DFT results

## C40 TaGe2
isotropic Eliashberg theory in PBEsol results
isotropic Migdal–Eliashberg critical temperature: 1.8 K
measured: superconducting temperature = 1.93 K (C40, bulk specimen)

## La2InBi4 in P-4m2
isotropic Eliashberg theory in PBEsol results
isotropic Migdal–Eliashberg critical temperature: 0.0 K

## Cu2TlGa5 in P4/nmm
isotropic Eliashberg theory in r²SCAN results
isotropic Migdal–Eliashberg critical temperature: 2.5 K

## YbIn3 in Pm-3m
isotropic Eliashberg theory in PBEsol results
isotropic Migdal–Eliashberg critical temperature: 0.0 K

## Y3InO in Pm-3m
isotropic Eliashberg theory in PBEsol results
isotropic Migdal–Eliashberg critical temperature: 0.0 K

## ThPd2Ge2 in I4/mmm
isotropic Eliashberg theory in r²SCAN results
isotropic Migdal–Eliashberg critical temperature: 0.7 K

## C14 YMg2
isotropic Eliashberg theory in PBEsol results
isotropic Migdal–Eliashberg critical temperature: 0.6 K

## Zr2TiMoGe2 in Immm
isotropic Eliashberg theory in PBEsol results
isotropic Migdal–Eliashberg critical temperature: 0.0 K

## LaI in P63/mmc
isotropic Eliashberg theory in r²SCAN results
isotropic Migdal–Eliashberg critical temperature: 0.0 K

## Hf2Ag in I4/mmm
isotropic Eliashberg theory in r²SCAN results
isotropic Migdal–Eliashberg critical temperature: 0.0 K

## CaCoPt2Si2 in Cmmm
isotropic Eliashberg theory in PBEsol results
isotropic Migdal–Eliashberg critical temperature: 0.1 K

## Zr2NbCuZn2 in P4/mmm
isotropic Eliashberg theory in PBEsol results
isotropic Migdal–Eliashberg critical temperature: 2.5 K

## La3Si4 in Immm
isotropic Eliashberg theory in PBEsol results
isotropic Migdal–Eliashberg critical temperature: 3.3 K

## 1T-CoTe2
isotropic Eliashberg theory in r²SCAN results
isotropic Migdal–Eliashberg critical temperature: 0.7 K

## LiLuTl6 in Fm-3m
isotropic Eliashberg theory in PBEsol results
isotropic Migdal–Eliashberg critical temperature: 2.3 K

## PdAg2H2 in P-3m1
isotropic Eliashberg theory in PBEsol results
isotropic Migdal–Eliashberg critical temperature: 1.3 K

## NbBeZn in Imma
isotropic Eliashberg theory in PBEsol results
isotropic Migdal–Eliashberg critical temperature: 0.0 K

## Ti4NbN5 in I4/m
isotropic Eliashberg theory in r²SCAN results
isotropic Migdal–Eliashberg critical temperature: 14.4 K

## RbBiO3 in Pm-3m
isotropic Eliashberg theory in PBEsol results
isotropic Migdal–Eliashberg critical temperature: 9.4 K

## Hf3Si2 in P4/mbm
isotropic Eliashberg theory in r²SCAN results
isotropic Migdal–Eliashberg critical temperature: 0.3 K

## LiTiSiAs in P4/nmm
isotropic Eliashberg theory in PBEsol results
isotropic Migdal–Eliashberg critical temperature: 0.0 K

## Rb4RaSrAg2 in R3m
isotropic Eliashberg theory in PBEsol results
isotropic Migdal–Eliashberg critical temperature: 0.0 K

## Sc2TcSi in Fm-3m
isotropic Eliashberg theory in PBEsol results
isotropic Migdal–Eliashberg critical temperature: 0.2 K

## CaAcTl2 in Fm-3m
isotropic Eliashberg theory in PBEsol results
isotropic Migdal–Eliashberg critical temperature: 2.2 K

## BaSrGa4 in P6/mmm
isotropic Eliashberg theory in PBEsol results
isotropic Migdal–Eliashberg critical temperature: 0.9 K

## Ru2BeSi in Fm-3m
isotropic Eliashberg theory in PBEsol results
isotropic Migdal–Eliashberg critical temperature: 0.6 K

## Re2BeSi in P4mm
isotropic Eliashberg theory in PBEsol results
isotropic Migdal–Eliashberg critical temperature: 0.0 K

## Ni3S2 in R32
isotropic Eliashberg theory in PBEsol results
isotropic Migdal–Eliashberg critical temperature: 0.0 K

## Zr6ReTe2 in P-62m
isotropic Eliashberg theory in PBEsol results
isotropic Migdal–Eliashberg critical temperature: 5.7 K

## Sr6GaGe in P-6
isotropic Eliashberg theory in PBEsol results
isotropic Migdal–Eliashberg critical temperature: 0.0 K

## AcThBiSb in R3m
isotropic Eliashberg theory in PBEsol results
isotropic Migdal–Eliashberg critical temperature: 0.0 K

## MgRh6P4 in P-6m2
isotropic Eliashberg theory in PBEsol results
isotropic Migdal–Eliashberg critical temperature: 0.7 K